Computed values

* Ba₃AuAg₃ (C2/m): PBEsol formation energy -0.35 eV/atom
* ruthenium(IV) oxide (C2/m), (110) surface, 9.0 Å thick layer: HSE06 near-Fermi-level density of states (DOS, window half-width ≈ 0.2 eV) 0.184 states/eV per atom
* lead(II,IV) oxide (Pbam), substitutional Se impurity at the Pb site (site 1 of 2), 1/12 substitution: LDA (remark: doubtful: it includes the strain energy of another functional's geometry) substitution energy 1.35 eV
* MgCuP (P63mc), (10-10) surface, 10.2 Å film: rev-vdW-DF2 (remark: doubtful: it includes the strain energy of another functional's geometry) specific surface energy 1.08 J m⁻²
* Ga₃NPAs (Imm2), (010) surface, 7.4 Å thick layer: HSEsol calculated VBM–CBM gap 0.73 eV
* TaWMo3 (I4mm), Zr substituting for W, 1 in 5: r2SCAN+SOC near-Fermi-level density of states (DOS, window half-width ≈ 0.4 eV) 0.437 states/eV per atom
* CaIr2Ge2 (I4/mmm), Ru substituting for Ir, 1 in 10: HSE06 near-Fermi-level density of states (DOS, window half-width ≈ 0.4 eV) 0.236 states/eV per atom
* Ca2Rh4InSb3 (C222), Ge substituting for Sb (5-fold site), 1 in 9: TM near-Fermi-level density of states (DOS, window half-width ≈ 0.4 eV) 0.553 states/eV per atom
* NbVCo2Ge2 (Pm), Ni substituting for Co (site 1 of 8), 1 in 16: r2SCAN+rVV10 (remark: doubtful: it includes the strain energy of another functional's geometry) substitution energy 0.56 eV
* HfTeH₂ (R3m), (112̄0) surface, 5.3 Å thick layer: sX-LDA calculated VBM–CBM gap 1.07 eV
* PdNi₅ (P6̄m2), (112̄0) surface, 3.8 Å thick layer: N12 net magnetic moment μ 0.61 Bohr magnetons per atom
* NbPd5Ag2 (Fmmm): r2SCAN+SOC near-Fermi-level density of states (DOS, window half-width ≈ 0.4 eV) 0.447 states/eV per atom
* NiPt (I4₁/amd), (001) surface, 5.7 Å thick layer: r2SCAN (remark: doubtful) electron work function 5.29 eV
* Y₃Rh₂Ag (P4/mmm): PBEsol volume 20.6 Å³/atom
* YCu₄Zn₂ (I4/mmm), (100) surface, 12.7 Å thick layer: vdW-DF-cx (remark: doubtful: it includes the strain energy of another functional's geometry) specific surface energy 2.00 J m⁻²
* 6H-BaRuO3 (P63/mmc), H substituting for O (site 1 of 2), 1 in 18: HSE06 near-Fermi-level density of states (DOS, window half-width ≈ 0.4 eV) 0.273 states/eV per atom
* AlSi₆CGe₆ (P1), widely separated impurity pair: GFN1-xTB (tight binding) binding energy E_b of the defect pair (negative for attraction) -0.060 eV
* In2TeSe (P-3m1): LDA formation energy -0.36 eV/atom
* Ba2ZnPAs (P21/m): r2SCAN formation energy -1.08 eV/atom
* Fe₅Rh (C2/m), (100) surface, 8.6 Å thick layer: PBEsol+DMFT calculated VBM–CBM gap 0.00 eV
* Co₂NiAl (I4̄m2): HSE06 (remark: doubtful: it includes the strain energy of another functional's geometry) formation energy -0.32 eV/atom
* Zr8Ir3Rh3Co2 (Cm): LDA near-Fermi-level density of states (DOS, window half-width ≈ 0.4 eV) 0.672 states/eV per atom
* CaP₄ (P2₁/c), (010) surface, 7.7 Å thick layer: PBEsol calculated VBM–CBM gap 0.77 eV
* TiPtGa (P63/mmc), (11-20) surface, 8.7 Å film: r2SCAN near-Fermi-level density of states (DOS, window half-width ≈ 0.2 eV) 0.771 states/eV per atom